transition-state theory on rev-vdW-DF2//r²SCAN+rVV10 run on OH-terminated α-Al2O3(0001) with a bridging-OH coverage of 15.3 per nm², reaction Co(CO)3(NO) → Co(CO)2(NO)* + CO (neutral ligand's displacement), surface cell area 1.37 nm² (remark: not checked against measurements) finished: log10 r (r in s⁻¹ per free site), from the gas phase at 1 Torr and 100 °C = -11.9, log10 r (r in s⁻¹ per free site), from the gas phase at 1 Torr and 200 °C = -9.0, log10 r (r in s⁻¹ per free site), from the gas phase at 1 Torr and 300 °C = -7.1, log10 r (r in s⁻¹ per free site), from the gas phase at 1 Torr and 400 °C = -5.7, log10 of the rate coefficient in s⁻¹ for crossing the barrier out of the adsorbed state at 100 °C = -4.2, log10 of the rate coefficient in s⁻¹ for crossing the barrier out of the adsorbed state at 200 °C = -0.5
transition-state theory on rev-vdW-DF2//r²SCAN+rVV10 run on otherwise clean GaP(001) with the (2×4) mixed-dimer reconstruction, reaction AsH3(g) + CH3* → AsH2* + CH4(g) (exchange with a surface group; the molecule's H atom bonds to the surface group's C atom, and the rest of the molecule stays on the surface) at a surface Ga atom, neighbouring P site occupied by H, cell area 2.36 nm² (remark: not checked against measurements; the barrier may be largely the molecule's release from another site) finished: log10 r (r in s⁻¹ per free site), from the gas phase at 1 Torr and 400 °C = -7.1, log10 r (r in s⁻¹ per free site), from the gas phase at 1 Torr and 550 °C = -5.5, log10 r (r in s⁻¹ per free site), from the gas phase at 1 Torr and 700 °C = -4.3, log10 of the rate coefficient in s⁻¹ for crossing the barrier out of the adsorbed state at 400 °C = -0.1, log10 of the rate coefficient in s⁻¹ for crossing the barrier out of the adsorbed state at 550 °C = 2.0, log10 of the rate coefficient in s⁻¹ for crossing the barrier out of the adsorbed state at 700 °C = 3.5
transition-state theory on RPBE//r²SCAN+rVV10 run on m-HfO2(-111) chlorinated to 9.2 Cl per nm², ligand transfer Cl* + SiI(CH3)3 → I* + SiCl(CH3)3, which hands I to a top Hf atom (originally bonded to 4 O and 3 Cl), surface unit cell of 1.31 nm² (remark: r2SCAN+rVV10 missed its lab check on barriers; a lower path may exist; includes the strain of a crowded layer) finished: log10 r (r in s⁻¹ per free site) from the gas phase at 1 Torr, 150 °C = -35.1, log10 r (r in s⁻¹ per free site) from the gas phase at 1 Torr, 250 °C = -28.4, log10 r (r in s⁻¹ per free site) from the gas phase at 1 Torr, 350 °C = -23.8
transition-state theory on RPBE//r²SCAN+rVV10 run on bare Ta(110), etch step SF6(g) → F (on 2 Ta) + 4 F (each on 3 Ta) + SF (on 4 Ta) (SF6 breaking its S-F bond), 1.23 nm² cell (remark: not checked against measurements) finished: log10 r (r in s⁻¹ per free site) from the gas phase at 1 Torr, 250 °C = -0.6, log10 r (r in s⁻¹ per free site) from the gas phase at 1 Torr, 600 °C = 1.2
transition-state theory on r²SCAN+rVV10 run on α-cristobalite SiO2(101) with 4.9 single silanols per nm², reaction O-SiH2(NEt2)* + O3 → O-SiH(NEt2)(OOOH)* (oxidant's insertion; following O-H* + SiH2(NEt2)2 → O-SiH2(NEt2)* + HNEt2; the grafted Si is bonded to one O of the surface), 1.63 nm² cell (remark: not checked against measurements; a lower path may exist; one determinant describes ozone poorly) finished: log10 r (r in s⁻¹ per free site), from the gas phase at 1 Torr and 100 °C = 3.6, log10 r (r in s⁻¹ per free site), from the gas phase at 1 Torr and 200 °C = 3.3, log10 r (r in s⁻¹ per free site), from the gas phase at 1 Torr and 300 °C = 3.1, log10 r (r in s⁻¹ per free site), from the gas phase at 1 Torr and 400 °C = 3.0, log10 of the rate coefficient in s⁻¹ for crossing the barrier out of the adsorbed state at 100 °C = 8.4, log10 of the rate coefficient in s⁻¹ for crossing the barrier out of the adsorbed state at 200 °C = 9.4
transition-state theory on HSE06-D3(BJ)//r²SCAN+rVV10 run on F-terminated Ge(111) (one F per surface Ge atom), etch step (*Ge)2GeF2 + H2O(g) → (*Ge)GeF2(OH) + *GeH (H2O breaking the Ge-Ge back bond; once the site has reacted with 1 F2), 1.25 nm² supercell (remark: r2SCAN+rVV10 missed its lab check on barriers; an adsorbed atom starts beneath the surface) finished: log₁₀ of the barrier-crossing rate (s⁻¹ per free site) from the gas phase at 25 °C and 1 Torr = -10.2, log₁₀ of the barrier-crossing rate (s⁻¹ per free site) from the gas phase at 250 °C and 1 Torr = -4.9, log₁₀ of the barrier-crossing rate (s⁻¹ per free site) from the gas phase at 600 °C and 1 Torr = -1.9, common logarithm of the rate coefficient in s⁻¹ for crossing the barrier from the adsorbed state at 25 °C = -6.5, common logarithm of the rate coefficient in s⁻¹ for crossing the barrier from the adsorbed state at 250 °C = 1.7, common logarithm of the rate coefficient in s⁻¹ for crossing the barrier from the adsorbed state at 600 °C = 6.1
transition-state theory on HSE06-D3(BJ)//r²SCAN+rVV10 run on 2×1-reconstructed clean Ge(001), reaction H2O(g) → OH* + H* (dissociative adsorption; OH goes to the Sn atom and H to the Ge atom) at neighbouring atoms of two dimers in one row (bare Ge and bare Sn), surface cell area 2.56 nm² (remark: r2SCAN+rVV10 missed its lab check on barriers) finished: log10 r (r in s⁻¹ per free site), from the gas phase at 1 Torr and 300 °C = -1.4, log10 r (r in s⁻¹ per free site), from the gas phase at 1 Torr and 400 °C = -0.9, log10 r (r in s⁻¹ per free site), from the gas phase at 1 Torr and 500 °C = -0.5, log10 of the rate coefficient in s⁻¹ for crossing the barrier out of the adsorbed state at 300 °C = 3.8, log10 of the rate coefficient in s⁻¹ for crossing the barrier out of the adsorbed state at 400 °C = 5.0, log10 of the rate coefficient in s⁻¹ for crossing the barrier out of the adsorbed state at 500 °C = 5.9
transition-state theory on RPBE//r²SCAN+rVV10 run on Si0.5Ge0.5(100)-(2×1), with one Cl on each dimer atom, etch step H(g) → H (on its neighbour Si), with the surface's Si-Si parted (the first reaction of H• near the Si-Si back bond of (*Ge)(*GeCl)(*Si)SiCl), 1.22 nm² cell (remark: r2SCAN+rVV10 missed its lab check on barriers; a lower path may exist; another bond may react more easily; one random arrangement of the alloy; semilocal DFT tends to lower or remove radicals' barriers; the saddle may be that of another motion) finished: log10 r (r in s⁻¹ per free site) from the gas phase at 1 Torr, 25 °C = 1.4, log10 r (r in s⁻¹ per free site) from the gas phase at 1 Torr, 250 °C = 3.1, log10 r (r in s⁻¹ per free site) from the gas phase at 1 Torr, 600 °C = 4.0
transition-state theory on rev-vdW-DF2//r²SCAN+rVV10 run on H-terminated Si(100)-(2×1) with one H per dimer atom, reaction Si-H* + SiH3(NMe2) → Si-SiH3* + HNMe2 (ligand exchange on a hydrogen-ended surface), 1.18 nm² surface cell (remark: not checked against measurements) finished: log10 of the barrier-crossing rate in s⁻¹ per vacant site from the gas phase at 100 °C and 1 Torr = -7.7, log10 of the barrier-crossing rate in s⁻¹ per vacant site from the gas phase at 200 °C and 1 Torr = -6.0, log10 of the barrier-crossing rate in s⁻¹ per vacant site from the gas phase at 300 °C and 1 Torr = -4.8, log10 of the barrier-crossing rate in s⁻¹ per vacant site from the gas phase at 400 °C and 1 Torr = -4.0, common logarithm of the rate coefficient in s⁻¹ for reaction from the adsorbed state at T = 100 °C = -0.9, common logarithm of the rate coefficient in s⁻¹ for reaction from the adsorbed state at T = 200 °C = 1.7
transition-state theory on HSE06-D3(BJ)//r²SCAN+rVV10 with a ωB97M-V cluster correction run on β-Si3N4(10-10) with 4.5 NH2 and 4.5 NH per nm², etch step (*N)SiF3 + HF(g) → *NH + SiF4(g) (HF breaking the last Si-N back bond; once the site has reacted with 2 HF; the site also has a dative bond to *NH2), 1.32 nm² cell (remark: r2SCAN+rVV10 missed its lab check on barriers) finished: log₁₀ of the barrier-crossing rate (s⁻¹ per free site) from the gas phase at 250 °C and 1 Torr = -2.0, log₁₀ of the barrier-crossing rate (s⁻¹ per free site) from the gas phase at 600 °C and 1 Torr = -0.3, common logarithm of the rate coefficient in s⁻¹ for crossing the barrier from the adsorbed state at 25 °C = -7.2, common logarithm of the rate coefficient in s⁻¹ for crossing the barrier from the adsorbed state at 250 °C = 1.2, common logarithm of the rate coefficient in s⁻¹ for crossing the barrier from the adsorbed state at 600 °C = 5.7
transition-state theory on r²SCAN+rVV10 run on hydrogen-covered GaN(000-1), reaction GaCl(g) + H* → GaHCl* (insertion in a surface bond) at a surface N atom, 75% H coverage of the top-layer atoms, lateral cell area 1.05 nm² (remark: not checked against measurements) finished: log10 r (r in s⁻¹ per free site), from the gas phase at 1 Torr and 700 °C = 1.8, log10 r (r in s⁻¹ per free site), from the gas phase at 1 Torr and 900 °C = 2.0, log10 r (r in s⁻¹ per free site), from the gas phase at 1 Torr and 1100 °C = 2.2, log10 of the rate coefficient in s⁻¹ for crossing the barrier out of the adsorbed state at 700 °C = 4.5, log10 of the rate coefficient in s⁻¹ for crossing the barrier out of the adsorbed state at 900 °C = 5.9, log10 of the rate coefficient in s⁻¹ for crossing the barrier out of the adsorbed state at 1100 °C = 7.0
transition-state theory on rev-vdW-DF2//r²SCAN+rVV10 run on pristine wurtzite ZnO(10-10), etch step CF3I(g) → CF3 (on 1 O) + I (on 2 Zn) (CF3I breaking its C-I bond), 1.34 nm² supercell (remark: not checked against measurements) finished: log₁₀ of the barrier-crossing rate (s⁻¹ per free site) from the gas phase at 250 °C and 1 Torr = -6.1, log₁₀ of the barrier-crossing rate (s⁻¹ per free site) from the gas phase at 600 °C and 1 Torr = -3.0, common logarithm of the rate coefficient in s⁻¹ for crossing the barrier from the adsorbed state at 25 °C = -13.5, common logarithm of the rate coefficient in s⁻¹ for crossing the barrier from the adsorbed state at 250 °C = -2.3, common logarithm of the rate coefficient in s⁻¹ for crossing the barrier from the adsorbed state at 600 °C = 3.7